DFT results

Within r²SCAN, Ir3RhZn2S8 (P-43m) is found to have a compression modulus of 120 GPa.
Within r²SCAN, CoYGe (Pnma) is found to have a compression modulus of 94 GPa.